DFT results

We ran ωB97M-V//ωB97X-D3(BJ) on the gas-phase dissociation tBuNHNH2⁺ → NHtBu⁺ (rearranged) + NH2 (parent molecule: tert-butylhydrazine) (remark: not checked against measurements) and found that its dissociation energy at 0 K is 0.45 eV.

We ran ωB97M-V//ωB97X-D3(BJ) on the gas-phase dissociation BiF⁻ → Bi + F⁻ (remark: not checked against measurements) and found that its dissociation energy at 0 K is 2.09 eV.

When Cl⁺ elimination from ScCl₂Br⁺ in vacuum to yield ScClBr is calculated with ωB97M-V//ωB97X-D3(BJ) (remark: not checked against measurements), the dissociation energy at 0 K is 7.58 eV.

When the gas-phase dissociation SeO2Cl⁺ (rearranged) → SeO2 + Cl⁺ is calculated with ωB97M-V//ωB97X-D3(BJ) (remark: not checked against measurements), the dissociation energy at 0 K is 4.02 eV.

We ran ωB97M-V//ωB97X-D3(BJ) on the gas-phase dissociation Rh(thd)(CO)⁺ → Rh(thd)⁺ + CO (thd: 2,2,6,6-tetramethyl-3,5-heptanedionato) (remark: not checked against measurements) and found that its dissociation energy at 0 K is 1.53 eV.

We ran ωB97M-V//ωB97X-D3(BJ) on the gas-phase dissociation TiCpCl3⁺ → TiCpCl2 + Cl⁺ (remark: not checked against measurements) and found that its dissociation energy at 0 K is 7.05 eV.

When the gas-phase dissociation 1-C6H12⁺ → CH3CH2CHCH2CHCH2⁺ + H (parent molecule: 1-hexene) is calculated with ωB97M-V//ωB97X-D3(BJ) (remark: not checked against measurements), the dissociation energy at 0 K is 1.67 eV.

We ran ωB97M-V//ωB97X-D3(BJ) on the splitting of a free, rearranged ReO₃H⁺ ion into neutral ReO₃ and a singly charged hydrogen cation (remark: not checked against measurements) and found that its dissociation energy at 0 K is 7.13 eV.

When the gas-phase dissociation RhCl(PF3)⁺ → Rh(PF3)⁺ + Cl is calculated with ωB97M-V//ωB97X-D3(BJ) (remark: not checked against measurements), the dissociation energy at 0 K is 2.17 eV.

We ran ωB97M-V//ωB97X-D3(BJ) on the gas-phase dissociation SiCl2(OMe2)⁻ (in loosely held pieces) → SiCl(OMe2)⁻ (as loosely held pieces) + Cl (remark: not checked against measurements) and found that its dissociation energy at 0 K is 4.53 eV.

We ran ωB97M-V//ωB97X-D3(BJ) on the gas-phase dissociation NHiPr⁺ (rearranged) → (CH3)2CNH + H⁺ (parent molecule: isopropylaminyl radical) (remark: not checked against measurements) and found that its dissociation energy at 0 K is 9.65 eV.

When gas-phase bond cleavage in SiHBrI⁻ yielding SiHI + Br⁻ is calculated with ωB97M-V//ωB97X-D3(BJ) (remark: not checked against measurements), the dissociation energy at 0 K is 2.01 eV.

We ran ωB97M-V//ωB97X-D3(BJ) on the CH₂CCl⁺ + H dissociation pathway of isolated C₂H₃Cl⁺ (parent molecule: chloroethylene) (remark: not checked against measurements) and found that its dissociation energy at 0 K is 2.90 eV.

When the gas-phase dissociation InH(NMe3)⁺ → InH + NMe3⁺ is calculated with ωB97M-V//ωB97X-D3(BJ) (remark: not checked against measurements), the dissociation energy at 0 K is 1.55 eV.

We ran ωB97M-V//ωB97X-D3(BJ) on the reaction TaCl(OH)⁺(g) → TaCl(g) + OH⁺(g) (remark: not checked against measurements; includes a large, rough spin-orbit shift; a ground state's spin is unsure) and found that its dissociation energy at 0 K is 11.19 eV.

We ran ωB97M-V//ωB97X-D3(BJ) on the gas-phase dissociation SnCl3(OiPr)⁻ → SnCl2(OiPr)⁻ + Cl (remark: not checked against measurements) and found that its dissociation energy at 0 K is 1.98 eV.